| compound | case | theory | remark | activation enthalpy at 298 K relative to the separated reactants on the singlet surface [kJ mol⁻¹] |
|---|---|---|---|---|
| the gas-phase reaction Hf(CH3)2Cp2 + B(OH)(OSiH3)2 → Hf(OB(OSiH3)2)(CH3)Cp2 + CH4 | second reactant: a molecular model of boron's hydroxyl; surface modeled: silica | PBE0-D3(BJ)//ωB97X-D3(BJ) | not checked against measurements | 18.3 |